Calculated properties

r2SCAN gives Na2SnGe2O7 (space group C2/c) a net magnetization of 0.00 μ_B/atom. r2SCAN predicts that BiPbPd2 (space group P-6m2, no. 187) has a net magnetization of 0.00 μ_B/atom.